- methylated amorphous SiO2 with 2.8 × 10¹⁴ Si-CH3/cm² and 1.4 × 10¹⁴ OH/cm² (SiOCH model), reaction [C2H3O2]* + Hf(NMe2)4 → NMe2* + [C2H3O2]Hf(NMe2)3 (Hf(NMe2)4 = tetrakis(dimethylamido)hafnium) at a full inhibitor layer of acetic acid (bound by AcOH + OH* → C2H3O2* + H2O; 0.7 per nm²), 1.45 nm² slab cell, gas phase at 10 Pa: transition-state theory on r2SCAN+rVV10 (remark: not checked against measurements; a higher saddle may lie on the way; an unconfirmed saddle; one patch of a glass that a learned potential made; the by-product is still bonded; the slab may have a lower form; with estimated vibrations) log10(r_net / s⁻¹) per site at 150 °C, competing reactions neglected -9.5, log10(r_net / s⁻¹) per site at 250 °C, competing reactions neglected -8.7, log10(r_net / s⁻¹) per site at 350 °C, competing reactions neglected -8.1
- Cu in Fm-3m, no. 225, S in an interstitial position (S_i): PBEsol (remark: not checked against measurements; may not be converged with the cell's size) site energy of S relative to its most favourable site, E_f − E_f,min 2.09 eV
- formation of SiF(OH)3 and Ga(OH)3(H2O) from HF and Si(OH)3(OGa(OH)2(H2O)) in an aqueous medium, pure water as a continuum only, non-dissociated solutes at 1 mol/L: r2SCAN-D4/SMD//B3LYP-D4 (remark: checked against only a few measurements; the continuum hydrates HF too weakly) reaction Gibbs energy Δ_rG at 25 °C -24.4 kJ/mol
- In-Ga-Zn oxide (amorphous, 2:1:1 metal atomic ratio), O atom (neighbours Ga at 1.86 Å (which has 4 O), Ga at 1.97 Å (5 O), In at 2.11 Å (6 O); 2.4 Å from the defect) at an O vacancy (charge 0; the missing O was bonded to 2 Ga and 1 Zn; nearest metals Zn at 1.5 Å, Ga at 1.6 Å, Ga at 2.3 Å, Ga at 2.5 Å and Ga at 3.4 Å): r2SCAN with half a core hole (remark: such values missed their lab check; a learned potential made the glass) O K-edge XAS onset shift vs. the same atom in the defect-free structure -0.58 eV, change in oxygen K-edge X-ray absorption centroid energy from that of the same atom without the defect -0.37 eV
- a-Al2O3 (7.2 OH/nm²), inhibitor layer of 1-octanethiol (bound by OctSH + OH* → C8H17S* + H2O), surface cell area 1.11 nm²: r2SCAN+rVV10 (remark: this method missed its lab check on layers' densities and losses; one patch of a glass that a learned potential made; the slab has a lower form) reaction energy per molecule for raising the grafting density from 0 to 0.9 nm⁻² -0.32 eV, reaction energy per molecule for raising the grafting density from 0.9 to 1.8 nm⁻² -0.13 eV, reaction energy per molecule for raising the grafting density from 1.8 to 2.7 nm⁻² -0.13 eV, reaction energy per molecule for raising the grafting density from 2.7 to 3.6 nm⁻² 0.03 eV
- the aqueous oxidation of the Si-H bond of Si(OSiH3)3-H (a cluster model of silicon's native oxide) by H2O2 with HCl, 3 further explicit waters, etchant at 1 mol/L, its parts already together, multistep oxidation: ωB97M-V/SMD//B3LYP-D4 (remark: this method missed its lab check) Gibbs free energy of the reactant complex relative to the separated reactants at 25 °C 38.2 kJ/mol, ΔG_IM relative to the sum of the isolated reactants (adduct intermediate, T = 25 °C) 91.1 kJ/mol, TS2 free energy at 25 °C referenced to infinitely separated reactants (H-O bond making, Si-H and O-O bond breaking) 126.8 kJ/mol, ΔG of the product complex vs. separated reactants (25 °C) -434.3 kJ/mol
- c-Si, substitutional vanadium, μ_tot(q = 0) = 1 μB, μ_tot(q = -1) = 2 μB: r²SCAN (remark: the spin is unsure; such energies were too low in their lab check) vertical emission energy for radiative electron capture at charge state 0 0.65 eV, vertical excitation energy from the defect level to the CBM, initial charge state -1 0.71 eV, classical (Franck-Condon) emission energy for radiative hole capture at charge -1 0.07 eV, vertical photoionisation energy for hole release from charge state 0 0.13 eV
- CH3NH2 on the Co/Si-terminated (100) surface of CoSi: rev-vdW-DF2 (remark: this method missed its lab check) E_ad (negative = bound) -1.45 eV, ΔE_form with CH4, NH3 and H2 gases as the energy reference -0.41 eV
- gaseous AlH(OH), name: hydrido(hydroxo)aluminium: binary-encounter-Bethe (BEB) theory on Hartree-Fock orbitals with an ωB97M-V threshold (remark: not checked against measurements) maximum total electron ionization cross section σ_max 5.43 Å², electron kinetic energy at the ionisation cross-section peak (E_peak) 64 eV
- loss of one H atom from adsorbed CHNH to the surface, forming HCN* and H*, on Si-terminated WSi2(112) in the tetragonal phase: harmonic transition-state theory on RPBE//rev-vdW-DF2 log10 of the rate constant of the forward reaction in s⁻¹ at 200 °C 4.0, log10 of the rate constant of the forward reaction in s⁻¹ at 300 °C 5.6, log10 of the rate constant of the forward reaction in s⁻¹ at 400 °C 6.7
- In-Ga-Zn oxide (amorphous, 2:1:2 metal atomic ratio), Ga atom (bonded to 5 O at 1.88 to 2.04 Å), pristine structure from quench run 1: HSE06 on r2SCAN geometries (remark: such values missed their lab check; a learned potential made the glass) ⁷¹Ga quadrupole coupling C_Q (eQV_zz/h) 14.0 MHz
- diamond (C), migration of the Cr interstitial, path: the lowest for long-range travel, charge 0: r²SCAN (remark: a rival form or path lies close; this method missed its lab check) lowest principal value of the elastic dipole difference, saddle point minus orientation-averaged ground state (positive = expansive) -16.1 eV, ΔP_2 (ΔP_1 ≤ ΔP_2 ≤ ΔP_3), principal values of the saddle-point elastic dipole minus the orientation-averaged ground-state dipole, positive = expansive 8.3 eV, maximum eigenvalue of the elastic dipole difference P_saddle − ⟨P_gs⟩, with ⟨ ⟩ the average over orientations (positive = expansive) 14.9 eV
- 2H-AlN, missing Al atom next to Al-site Y (VAl–YAl), most stable configuration of each charge state: HSE06 (remark: its two charges lie on unlike sites or axes; not checked against measurements) (2-/3-) defect level above the top of the valence band 2.87 eV, rate of change with pressure of E_T − E_V for the (-2/-3) level 22 meV/GPa, pressure coefficient of the depth of the (-2/-3) charge transition level below the conduction band edge 22 meV/GPa
- Mo(NH3)F* rearrangement to Mo(NH2)(HF)* over Mo/N-terminated β-Mo2N(001): rev-vdW-DF2 (remark: this method missed its lab check; probably too high; no saddle, and the path may rise further) ΔE_max of the proposed path vs. adsorbed reactant 1.79 eV
- Ag at the coincidence interface of Cu(111) with O-terminated α-quartz SiO2(0001), one solute atom per 0.66 nm², matched at 4:1 surface cells, rotated by 0°, SiO2 strained by 2.8% and 2.8%: RPBE (remark: not checked against measurements; an idealized interface, with no sites tried inside the SiO2) energy change on moving the solute from a substitutional site in bulk Cu to the most stable segregation site -0.23 eV
- polar orthorhombic (Pca21) HfO2 with Y on 6.25% of the cation sites and Nb on 6.25% of the cation sites, stress-free, one quasi-random Hf28Y2Nb2O64 cell, uniform polarization reversal with the polar and spacer layers swapping roles: r²SCAN (remark: not checked against measurements) ΔE between final and initial polarization states, E_final − E_initial, with dopants kept on their original sites -1.5 meV per formula unit, c-axis spontaneous polarization, half the polarization change on switching 51.6 μC/cm2
- interstitial O near the interface of amorphous Al2O3 on amorphous InGaZnO4, 5.3 Å into the amorphous InGaZnO4 from interface 2, bonded to 1 Ga + 1 O + 1 Zn at charge +2, bonded to 1 Ga + 2 In at charge -2, Fermi level at the VBM of amorphous InGaZnO4, against O2 molecules: r²SCAN (remark: one site in one model; not converged with the cell's size; its depth differs with its charge; not checked against measurements) ΔH_f (q = -2) 2.80 eV
- neutral Mn atom interacting with a neutral Cd atom in vacuum, lowest electronic state found, interaction energy divided by the bare nuclear Coulomb repulsion: scalar-relativistic r2SCAN (remark: not checked against measurements) Coulomb screening function at an internuclear distance of 1.3 Å 0.00322, Coulomb screening function at an internuclear distance of 1.4 Å 0.00237, Coulomb screening function at an internuclear distance of 1.5 Å 0.00172, Coulomb screening function at an internuclear distance of 1.6 Å 0.00123, Coulomb screening function at an internuclear distance of 1.8 Å 0.000626, Coulomb screening function at an internuclear distance of 2 Å 0.000313
- hcp-Ru STGB (10-11)[1-210] with F solute, solute concentration at the boundary of 1 atom/0.66 nm²: r²SCAN (remark: this method missed its lab check) energy change on moving the solute from a substitutional site in bulk Ru to the most stable segregation site -0.73 eV
- gaseous Zr(O)H, name: hydridooxozirconium: binary-encounter-Bethe (BEB) theory on Hartree-Fock orbitals with an ωB97M-V threshold (remark: not checked against measurements; Hartree-Fock's electronic state may differ from DFT's) Maxwell-averaged electron ionisation rate coefficient ⟨σv⟩ at T_e = 2 eV 7.5e-16 m³/s, Maxwell-averaged electron ionisation rate coefficient ⟨σv⟩ at T_e = 3 eV 3.7e-15 m³/s, Maxwell-averaged electron ionisation rate coefficient ⟨σv⟩ at T_e = 5 eV 1.7e-14 m³/s, Maxwell-averaged electron ionisation rate coefficient ⟨σv⟩ at T_e = 10 eV 6.4e-14 m³/s
- Ga-doped zinc-blende AlN (33.3% of cations replaced), stress-free, Al32Ga16N48 SQS supercell, one configuration: PBEsol unit-cell parameter a 4.417 Å
- O vacancy near the interface of orthorhombic Hf0.5Zr0.5O2(100) on amorphous SiO2, distance to interface 1 = 5.7 Å, in a-SiO2, Si coordination number 2: HISS (remark: one site in one model; includes a wider rearrangement of the stack; not converged with the cell's size; the same calculation in HSE06 missed its lab check) ε(+2/0) − E_VBM (orthorhombic Hf0.5Zr0.5O2) 3.80 eV
- PH3 adsorbed on hydroxylated monoclinic HfO2(-111), with 2.3 terminal OH and 2.3 bridging OH per nm², coverage 0.76 per nm², intact: r2SCAN+rVV10 (remark: not checked against measurements) energy of adsorption, negative when adsorption is favorable -0.78 eV
- fragmentation of a free RuI molecule into atomic ruthenium and the I⁻ anion upon electron capture: B2GP-PLYP-D3(BJ)//ωB97X-D3(BJ) (remark: not checked against measurements; an atom's spin-orbit lowering may be too small) reaction threshold energy from thermochemistry at 0 K -0.30 eV